DFT results

Crystal; Symmetry; Case; Theory; Remark; Result
bixbyite In2O3; Ia-3; Ga on In's site next to Zn on In's site, charge -1, on the In site with 6 O at 2.18 Å and the In site with 6 O at 2.13 to 2.23 Å, atom: O with 1 Ga at 1.99 Å, 2 In at 2.12 to 2.19 Å and 1 Zn at 2.30 Å, 2.0 Å from the defect; PBEsol ΔSCF on r²SCAN geometries; such values missed their lab check; EB(O 1s) − EB(O 1s, perfect crystal) -0.70 eV
SiO2/Si(001) (model 3); -; "O atom (bonded to 2 Si at 1.61 to 1.62 Å with an angle of 156°; 4.1 Å from the defect's centre; 0.3 Å into the amorphous SiO2 from the interface) at a Si vacancy with added 3 H (charge +1; 3.3 Å into the Si from the interface) in a stack"; HSE06 ΔSCF; "atoms' shifts narrowly missed their lab check; one small model of the interface"; XPS binding-energy shift of O 1s from the same atom's defect-free value 0.25 eV
amorphous InGaZnO_x (In/Ga/Zn molar ratio 5/1/6); -; O atom (neighbours Ga at 1.85 Å (which has 4 O), Zn at 1.94 Å (4 O), In at 2.14 Å (6 O)), quenched structure 7, no defects; LAK ΔSCF on r²SCAN geometries; "not checked against measurements; a learned potential made the glass"; O 1s XPS binding energy shift vs. the mean over O atoms in the defect-free film 0.14 eV
ZrO2/SiO2 on a (001)-oriented silicon substrate; -; "O atom (bonded to 2 Si at 1.61 to 1.65 Å with an angle of 148°; 2.2 Å from the defect's centre; 1.1 Å into the amorphous SiO2 from the Si/SiO2 interface at the channel's upper face) at an O vacancy (charge 0; 0.1 Å into the amorphous SiO2 from the Si/SiO2 interface at the channel's upper face) in a stack"; HSE06 ΔSCF; "atoms' shifts narrowly missed their lab check; one small model of the interface"; ΔBE of O 1s (reference: mean line inside the a-SiO2 on top of the channel, defect absent) -0.57 eV
α-cristobalite SiO2 (101) with silanol number αOH = 4.9 nm⁻² (single silanols); -; "O atom (in C3H9O4Si; bonded to 2 O) of the adsorbed product of the step O-SiHMe(OEt)* + O3 → O-SiMe(OEt)(OOOH)* (earlier: SiHMe(OEt)2 binds at O-H and loses OEt as EtOH), adsorption density 0.61 nm⁻²"; HSE06 ΔSCF on r²SCAN+rVV10 geometries; "not checked against measurements; the product may have lower forms; less sure, as electrons probably drifted into a level that the hole pulls down"; ΔBE(O 1s) relative to the O atom bonded to 2 O atoms in O3(g) -6.19 eV
amorphous InGaO_x (In/Ga = 1/5); -; O atom (neighbours Ga at 1.81 Å (which has 4 O), Ga at 1.84 Å (4 O), In at 2.25 Å (6 O)), quenched structure 8, no defects; LAK ΔSCF on r²SCAN geometries; "not checked against measurements; a learned potential made the glass"; O 1s XPS binding energy shift vs. the mean over O atoms in the defect-free film 0.02 eV
amorphous Ga-Zn oxide (Ga:Zn = 1:1); -; "O atom (neighbours Ga at 1.93 Å (which has 5 O), Ga at 1.95 Å (4 O), Zn at 2.01 Å (4 O), Zn at 2.22 Å (4 O); 2.64 Å from the defect) at an O vacancy (charge 0; the missing O was bonded to 1 Ga and 3 Zn; nearest metals Zn at 1.4 Å, Zn at 1.8 Å, Zn at 2.1 Å, Ga at 2.2 Å and Ga at 3.5 Å)"; r²SCAN ΔSCF; "not checked against measurements; a learned potential made the glass"; O 1s XPS binding energy shift vs. the mean over O atoms in the defect-free film 0.02 eV
bare w-ZnO(10-10); -; "O atom (in C5HF6O2; bonded to C, and to Zn of the surface; one of 2 alike) of reacted hexafluoroacetylacetone (enol) (split into C5HF6O2 (on Zn) and H (on O)), adsorption density 0.75 nm⁻²"; r²SCAN ΔSCF on r²SCAN+rVV10 geometries; "not checked against measurements; other products may be lower"; "O 1s binding energy shift with respect to O bonded to C in Hhfac vapor -1.60 eV; initial-state part of the O 1s shift (relative to O bonded to C in gaseous Hhfac) -0.18 eV; O 1s CLS, final-state (screening) term, relative to O bonded to C in gaseous Hhfac -1.42 eV"
a-ZrO2/a-Al2O3 stack; -; "O atom (bonded to 4 Zr at 2.18 to 2.44 Å; 4.6 Å from the defect's centre; 5.4 Å into the amorphous ZrO2 from the other interface) at an O vacancy (charge +1; spin moment 1 μB; 5.6 Å into the amorphous ZrO2 from the interface) in a stack"; r²SCAN ΔSCF on HSE06 geometries; "atoms' shifts narrowly missed their lab check; one small model of the interface; the mean of any spin-split line; includes a wider rearrangement of the stack"; XPS binding-energy shift of O 1s from the same atom's defect-free value 0.09 eV
bare Si(100) in the p(2×2) buckled-dimer reconstruction; -; "O atom (in O4Ru; bonded to Ru, and to Si of the surface; O-Ru 2.01 Å, O-surface Si 1.63 Å; one of 2 alike) of reacted RuO4 (inserted into a surface Si-Si bond), adsorption density 0.85 nm⁻²"; PBEsol ΔSCF on r²SCAN+rVV10 geometries; "not checked against measurements; other products may be lower"; EB(O 1s) − EB(O 1s, O bonded to Ru in RuO4 gas) -4.91 eV
Si4O5N2 on (001)-oriented Si; -; "O atom (bonded to 2 Si at 1.62 to 1.68 Å with an angle of 129°; 2.1 Å from the defect's centre; 5.3 Å into the amorphous Si4O5N2 from the other interface) at a Si dangling bond (backed by two N and one O) with added Cl (charge 0; 4.2 Å into the amorphous Si4O5N2 from the interface) in a stack"; HSE06 ΔSCF; "atoms' shifts narrowly missed their lab check; one small model of the interface"; O 1s core-level shift with respect to the mean binding energy in the interior of a-Si4O5N2 without the defect 0.52 eV
amorphous Ga-Zn oxide (Ga:Zn = 2:1); -; "O atom (of a hydroxyl; neighbours Ga at 1.89 Å (which has 4 O), Zn at 2.03 Å (4 O), Zn at 2.35 Å (3 O); H at 1.002 Å; 1.0 Å from the defect) at interstitial H (charge -1; as a hydroxyl; nearest metals Ga at 2.5 Å, Zn at 2.5 Å, Zn at 2.5 Å, Zn at 2.6 Å and Ga at 2.7 Å)"; r²SCAN ΔSCF; "a learned potential made the glass; metals trap two of the electrons; includes a lasting rearrangement of the glass; without the cell's charged background, about 0.2 eV higher per unit of positive charge"; O 1s XPS binding energy shift vs. the mean over O atoms in the defect-free film 1.35 eV
a-Al2O3/a-InGaZn4O7 stack; -; "O atom (bonded to 3 Zn at 1.90 to 2.04 Å and 1 Sn at 2.09 Å; bonded to the added Sn; 6.2 Å into the amorphous InGaZn4O7 from the other interface) at Sn on Zn's site with added H (charge +3; 6.2 Å into the amorphous InGaZn4O7 from the interface) in a stack"; PBEsol ΔSCF on HSE06 geometries; "atoms' shifts narrowly missed their lab check; one small model of the interface; includes a wider rearrangement of the stack"; "XPS binding-energy shift of O 1s from the same atom's defect-free value 0.84 eV; O 1s chemical shift due to initial-state effects, relative to the same atom in the defect-free system 0.87 eV; O 1s chemical shift due to final-state effects, relative to the same atom in the defect-free system -0.03 eV"
bare InP(110) surface; -; "O atom (in H2O; bonded to 2 H, and to In of the surface; donating an H bond to O) of reacted H2O2 (split into O (on P) and H2O (on In)), adsorption density 0.68 nm⁻²"; r²SCAN ΔSCF on r²SCAN+rVV10 geometries; "not checked against measurements; other products may be lower"; "ΔEB(O 1s) relative to gas-phase H2O2 (O bonded to H and O) -3.28 eV; initial-state effect on the oxygen 1s binding-energy shift with respect to O bound to H and O in gas-phase H2O2 -0.60 eV; final-state screening contribution to the O 1s XPS shift with respect to O bonded to H and O in gas-phase H2O2 -2.68 eV"
amorphous HfO2 on monolayer WSe2; -; "O atom (bonded to 4 Hf at 2.10 to 2.40 Å; 2.5 Å from the defect's centre; 3.1 Å into the amorphous HfO2 from the interface) at an O vacancy (charge 0; 4.2 Å into the amorphous HfO2 from the interface) in a stack"; HSE06 ΔSCF on HSE06+D3(BJ) geometries; "atoms' shifts narrowly missed their lab check; one small model of the interface"; XPS binding-energy shift of O 1s from the same atom's defect-free value 0.04 eV
amorphous InGaZnO_x (In/Ga/Zn molar ratio 1/1/4); -; random atom, pristine structure; LAK ΔSCF on r²SCAN geometries; "not checked against measurements; a learned potential made the glass"; "highest O 1s core-level shift among 48 sites, relative to the mean O 1s binding energy of the defect-free film 0.85 eV; O 1s ΔBE spread (1σ over 48 sites) 0.34 eV; O 1s XPS binding energy shift from the oxygen average of the defect-free film, mean of the 3 sites coordinated to 2 Ga and 1 Zn 0.49 eV; O 1s XPS binding energy shift from the oxygen average of the defect-free film, mean of the 11 sites coordinated to 1 Ga and 2 Zn -0.08 eV; O 1s XPS binding energy shift from the oxygen average of the defect-free film, mean of the 3 sites coordinated to 2 In and 2 Zn -0.21 eV"
a-Al2O3/a-SiO2 stack; -; "O atom (bonded to 1 Si at 1.60 Å and 1 Al at 1.74 Å with an angle of 134°; 2.5 Å from the defect's centre; 1.2 Å into the amorphous SiO2 from the interface) at an O vacancy with added H (charge +1; 1.1 Å into the amorphous Al2O3 from the interface) in a stack"; PBEsol ΔSCF on HSE06 geometries; "atoms' shifts narrowly missed their lab check; one small model of the interface"; "XPS binding-energy shift of O 1s from the same atom's defect-free value 0.69 eV; O 1s chemical shift due to initial-state effects, relative to the same atom in the defect-free system 0.74 eV; O 1s chemical shift due to final-state effects, relative to the same atom in the defect-free system -0.05 eV"
o-Hf0.5Zr0.5O2(100) on a-SiO2; -; "O atom (bonded to 1 Si at 1.73 Å, 1 Zr at 2.14 Å and 1 Hf at 2.14 Å; 5.4 Å from the defect's centre; 0.3 Å into the amorphous SiO2 from the interface) at interstitial H (charge -1; 0.4 Å into the amorphous SiO2 from the interface) in a stack"; HSE06 ΔSCF; "atoms' shifts narrowly missed their lab check; one small model of the interface; the alloy is an ordered stand-in; includes this model's interface dipole"; oxygen 1s binding-energy shift relative to the mean line inside defect-free orthorhombic Hf0.5Zr0.5O2 -0.31 eV
clean hexagonal La2O3(0001); -; "surface O atom (bonded to 4 La; 0.8 Å below the adsorbate-free surface's top heavy atom; one of 2 alike) beside reacted NF3 (split into NO (with O from the slab, on La and O) and 3 × F (on La)), adsorption density 0.83 nm⁻²"; HSE06 ΔSCF on r²SCAN+rVV10 geometries; "its lab check passed, but had no case like this; the substrate's O line converged slowly; other products may be lower; a little less sure, as it converged slowly"; O 1s binding energy shift relative to the substrate peak 0.01 eV
Al2O3/As-terminated In0.5Ga0.5As(001); -; "O atom (bonded to 2 Al at 1.69 to 1.70 Å with an angle of 137°; 3.1 Å from the defect's centre; 1.4 Å into the amorphous Al2O3 from the interface) at an O vacancy (charge 0; 1.0 Å into the amorphous Al2O3 from the interface) in a stack"; HSE06 ΔSCF; "atoms' shifts narrowly missed their lab check; one small model of the interface; the alloy is an ordered stand-in; includes a wider rearrangement of the stack"; O 1s core-level shift with respect to the mean binding energy in the interior of a-Al2O3 without the defect -2.13 eV
a-InGaZnO4 obtained at a quenching rate of 3 K ps⁻¹; -; "O atom (neighbours Ga at 1.83 Å (which has 4 O), Ga at 1.84 Å (4 O), In at 2.33 Å (4 O); 3.62 Å from the defect) at an O vacancy (charge 0; the missing O was bonded to 1 In, 1 Ga and 1 Zn; nearest metals Zn at 1.5 Å, In at 1.6 Å, Ga at 2.6 Å, Ga at 3.3 Å and In at 3.7 Å)"; LAK ΔSCF on r²SCAN geometries; "not checked against measurements; a learned potential made the glass"; O 1s XPS binding energy shift vs. the mean over O atoms in the defect-free film 0.17 eV
amorphous InGaO_x (In/Ga = 1/2); -; "O atom (neighbours Ga at 1.85 Å (which has 4 O), Ga at 1.92 Å (4 O), In at 2.11 Å (5 O); 2.26 Å from the defect) at an O vacancy (charge +2; the missing O was bonded to 1 In and 2 Ga; nearest metals Ga at 2.0 Å, Ga at 2.3 Å, In at 2.5 Å, Ga at 2.9 Å and Ga at 3.1 Å)"; LAK ΔSCF on r²SCAN geometries; "not checked against measurements; a learned potential made the glass; without the cell's charged background, about 0.2 eV higher per unit of positive charge"; O 1s XPS binding energy shift vs. the mean over O atoms in the defect-free film 0.46 eV
α-SnO; -; complex of an O vacancy defect and N at the O position, charge +1, atom: O with 4 Sn at 2.15 to 2.42 Å, 2.4 Å from the defect; r²SCAN ΔSCF; such values missed their lab check; "EB(O 1s) − EB(O 1s, perfect crystal) 0.19 eV; initial-state component of the oxygen 1s XPS chemical shift, referenced to the defect-free host 0.34 eV; ΔEB(O 1s) due to final-state effects (vs. the pristine host) -0.15 eV"
nitrided SiO2 on the 4H-SiC{0001} faces; -; "O atom (bonded to 2 Si at 1.59 to 1.60 Å with an angle of 138°; 4.8 Å from the defect's centre; 5.1 Å into the amorphous SiO2 from the interface at the Si face (0001) of 4H-SiC) at an O vacancy (charge 0; 2.3 Å into the amorphous SiO2 from the interface at the C face (000-1) of 4H-SiC) in a stack"; HSE06 ΔSCF; "atoms' shifts narrowly missed their lab check; one small model of the interface"; XPS binding-energy shift of O 1s from the same atom's defect-free value -0.01 eV
amorphous SiO2 layer between (110)-oriented tungsten electrodes with an additional 1.8 oxygen atoms per square nanometre; -; "O atom (bonded to 1 Si at 1.64 Å and 2 W at 2.05 to 2.24 Å; 2.1 Å from the defect's centre; 1.3 Å outside the electrode's outer plane) at a W vacancy (in the electrode's outer plane) in a stack"; LAK ΔSCF on r²SCAN geometries; "atoms' shifts narrowly missed their lab check; one small model of the interface; the stack has a lower, rebuilt form"; XPS binding-energy shift of O 1s from the same atom's defect-free value -0.41 eV
bilayer model 2 of a-SiO2 on top of a-InGaZnO4; -; "O atom (bonded to 1 O at 1.44 Å, 1 Ga at 1.92 Å and 1 In at 2.34 Å; 3.2 Å from the defect's centre; 2.3 Å into the amorphous InGaZnO4 from the interface) at a Ga vacancy with added H (charge 0; 1.3 Å into the amorphous InGaZnO4 from the interface) in a stack"; HSE06 ΔSCF; "atoms' shifts narrowly missed their lab check; one small model of the interface; includes a wider rearrangement of the stack; atoms move off their sites"; O 1s core-level shift with respect to the mean binding energy in the interior of a-InGaZnO4 without the defect 1.59 eV
monoclinic ZrO2; P21/c; Si on Zr's site next to Ti on Zr's site, charge 0, atom: O with 1 Si at 1.66 Å, 1 Zr at 2.20 Å and 1 Ti at 2.25 Å, 1.7 Å from the defect; r²SCAN ΔSCF; such values missed their lab check; "O 1s XPS chemical shift vs. the equivalent site in the defect-free crystal 0.77 eV; O 1s binding energy minus its site-averaged value in the defect-free lattice 0.55 eV; O 1s BE shift due to initial-state effects, relative to the same lattice site in the pristine bulk 0.50 eV; final-state contribution to the O 1s core-level shift relative to the same site in the perfect crystal 0.27 eV"
amorphous HfO2 with 6.7 F per nm²; -; "O atom (bonded to H and C, and to Hf of the surface; donating an H bond to O) of intact adsorbed hexafluoroacetylacetone (enol), coverage 0.84 per nm²"; HSE06 ΔSCF on r²SCAN+rVV10 geometries; "not checked against measurements; one small patch, and a learned potential made the glass; the surface is metastable, as it has a lower form; a bond of the surface opens"; O 1s core-level shift (CLS) vs. O bonded to H and C in gas-phase Hhfac -0.76 eV
amorphous In-Ga oxide (In:Ga = 3:1); -; O atom (of those within 4 Å) whose 1s level changes most at an O vacancy (charge 0); LAK ΔSCF on r²SCAN geometries; "not checked against measurements; a learned potential made the glass; some sites may ionize in a larger cell; some sites aren't minima in HSE06; some sites include a lasting rearrangement of the glass"; "average O 1s binding energy shift of 28 sites with respect to the O average in the defect-free film -0.02 eV; O 1s chemical shift with respect to the average O 1s binding energy in the defect-free film, lowest of 28 sites -1.58 eV; highest O 1s core-level shift among 28 sites, relative to the mean O 1s binding energy of the defect-free film 0.64 eV; O 1s ΔBE spread (1σ over 28 sites) 0.41 eV; O 1s XPS binding energy shift from the oxygen average of the defect-free film, mean of the 10 sites coordinated to 2 In and 1 Ga -0.04 eV; O 1s XPS binding energy shift from the oxygen average of the defect-free film, mean of the 3 sites coordinated to 2 In and 2 Ga 0.12 eV"
amorphous GaZnO_x (Ga/Zn = 1/5); -; "O atom (neighbours Zn at 1.88 Å (which has 3 O), Ga at 1.94 Å (4 O), Zn at 2.13 Å (5 O), Zn at 2.15 Å (4 O); 2.12 Å from the defect) at an O vacancy (charge +2; the missing O was bonded to 4 Zn; nearest metals Zn at 1.9 Å, Zn at 2.0 Å, Zn at 2.3 Å, Zn at 2.4 Å and Ga at 2.9 Å)"; HSE06 ΔSCF on r²SCAN geometries; "not checked against measurements; a learned potential made the glass; without the cell's charged background, about 0.2 eV higher per unit of positive charge"; O 1s XPS binding energy shift vs. the mean over O atoms in the defect-free film 0.61 eV
a-ZrO2/a-SiO2 stack; -; "O atom (bonded to 1 Si at 1.64 Å and 2 Zr at 2.08 to 2.75 Å; 3.5 Å from the defect's centre; 0.9 Å into the amorphous SiO2 from the interface) at interstitial H (charge +1; 2.0 Å into the amorphous SiO2 from the interface) in a stack"; HSE06 ΔSCF; "atoms' shifts narrowly missed their lab check; one small model of the interface; includes this model's interface dipole"; O 1s core-level shift with respect to the mean binding energy in the interior of a-ZrO2 without the defect 0.98 eV
amorphous Al2O3 on amorphous InGa3Zn2O8; -; "O atom (bonded to 1 Ga at 1.74 Å and 1 Zn at 1.81 Å with an angle of 123°; 4.0 Å from the defect's centre; 0.8 Å into the amorphous InGa3Zn2O8 from the interface) at N on O's site with added H (charge +6; 1.6 Å into the amorphous InGa3Zn2O8 from the interface) in a stack"; r²SCAN ΔSCF on HSE06 geometries; "atoms' shifts narrowly missed their lab check; one small model of the interface; includes a wider rearrangement of the stack; an unsure alignment"; O 1s core-level shift with respect to the mean binding energy in the interior of a-InGa3Zn2O8 without the defect -0.03 eV